First-principles data

r²SCAN+rVV10 run on 2×1-reconstructed (100) face of silicon with each row consisting of identically oriented OH–Si–Si–H dimers, band of the symmetric Mo-O stretch of O bonded to Mo and Si (mixed with the Si-O stretch of O bonded to Mo and Si; one mode per cell) at the reacting site after the step O-H* + O-MoO2Cl* → (O)2MoO2* + HCl (earlier: MoO2Cl2 binds at O-H and loses Cl as HCl), A_cell = 1.2 nm² (remark: not checked against measurements; the product may have lower forms) finished: surface-normal component of the infrared intensity per cell = 1.0 km/mol
HISS run on an O vacancy with 2 N in place of 2 O beside it near the interface of amorphous HfO2 on monolayer MoS2, 1.1 Å into the amorphous HfO2 from interface 1 (remark: one site in one model; a metastable level in HSE06; includes a wider rearrangement of the stack; the same calculation in HSE06 missed its lab check) finished: +1/0 transition energy above the valence-band top of single-layer MoS2 = 1.15 eV
rev-vdW-DF2//r²SCAN+rVV10 run on Cl2/r-SnO2(110) (clean), non-dissociative adsorption, θ = 0.78 nm⁻² (remark: not checked against measurements; depends on the slab's thickness; at best metastable, as a reacted form is lower in r2SCAN+rVV10) finished: energy of adsorption, negative when adsorption is favorable = -0.76 eV
optB88-vdW//rev-vdW-DF2 run on the reaction chd* → cyclo[CH2CHCHCHCHCH]* + H* on Mo(110) precovered with 2.3 acac per nm², 1.75 nm² cell, acac: acetylacetonate, chd: 1,3-cyclohexadiene (remark: the same calculation in rev-vdW-DF2 missed its lab check on clean surfaces' barriers; the layer has a lower arrangement that the search missed; any barrier to entering the layer is left out) finished: apparent activation barrier, referenced to the gas-phase reactant = -1.02 eV
r²SCAN+rVV10 run on one Au atom on free-standing pristine monolayer 1T-HfSe2, at its deepest site (remark: the spin state depends on the k-mesh) finished: Hirshfeld moment on Au = 0.04 μ_B
TASK run on near-interface O vacancy in HfO2/GaAs(110), 0.8 Å into the amorphous HfO2 from interface 1, the upper (110) face of GaAs against HfO2, at a site bonded to 1 Ga + 2 Hf (remark: one site in one model; shallow levels aren't counted) finished: stable charge state at the VBM of GaAs = 0.00 e, thermodynamically stable charge state at EF = E_CBM in GaAs = -2 e
ωB97X-D3(BJ) run on gaseous PtCp2, name: bis(cyclopentadienyl)platinum finished: zero-point energy EZP = 4.587 eV
DFT-r2SCAN run on indium gallium oxide (amorphous, 3 In per 1 Ga), O atom (of a hydroxyl; neighbours In at 2.24 Å (which has 6 O), In at 2.28 Å (5 O), In at 2.33 Å (6 O); H at 1.004 Å; 1.0 Å from the defect) at interstitial H (charge +1; as a hydroxyl; nearest metals In at 2.6 Å, In at 2.6 Å, In at 2.6 Å, In at 2.8 Å and In at 3.2 Å) (remark: not checked against measurements; a learned potential made the glass; includes a lasting rearrangement of the glass; without the cell's charged background, about 0.2 eV higher per unit of positive charge; with the core hole its sign may differ) finished: initial-state O 1s binding energy relative to the average for oxygen in the defect-free film = 0.50 eV, O 1s BE shift (initial state only, same atom, defective minus pristine) = 0.96 eV
r²SCAN+rVV10 run on β-Si3N4(0001) with respective NH2 and NH surface densities of 6.0 and 6.0 nm⁻², reaction N-InMe2* + N2H4 → N-InMe(NHNH2)* + CH4 (co-reactant's ligand exchange; following N-H* + InMe3 → N-InMe2* + CH4; the grafted In is bonded to one N and two NH2 of the surface), lateral cell size 1.50 nm² finished: d_In–N (newly formed bond, final state) = 2.15 Å
DFT-r2SCAN run on ordered Mg0.5Zn0.5O (#26), P atom occupying a Zn lattice site (P_Zn), ordered alloy finished: nearest-neighbour distance dNN of P (neighbour: O), charge +3 = 1.55 Å, off-center displacement of P (charge state +3) = 0.05 Å, nearest-neighbour distance dNN of P (neighbour: O), charge +1 = 1.64 Å, off-center displacement of P (charge state +1) = 0.09 Å
LAK on r²SCAN geometries run on AlAs (F-43m) with a substitutional selenium concentration of 1.4×10²¹ cm⁻³ (6.25% of the arsenic sublattice), non-SOC calculation, ordered array of neutral impurities, host at its undoped r2SCAN lattice constants (remark: not checked against measurements) finished: Fermi energy above the conduction band edge for jellium doping of the pure host to the same electron density = 0.446 eV
PBEsol ΔSCF on r²SCAN+rVV10 geometries run on hydroxylated m-HfO2(001) slab with 7.6 bridge-bonded OH per nm² of surface, surface Hf atom (bonded to 6 O, and to Cl of the adsorbate; 1.1 Å below the adsorbate-free surface's top heavy atom; one of 2 alike) beside intact adsorbed HfCl4, at a coverage of 0.95/nm² (remark: its lab check passed, but had no case like this; partly dissociated, with a bond stretched by over 18%; its calibration, in a metal, may not carry over; less sure for a transition metal in a compound) finished: Hf 4f7/2 binding energy (referenced to the vacuum level of the adsorbate-free surface, calibrated to one measured line) = 20.95 eV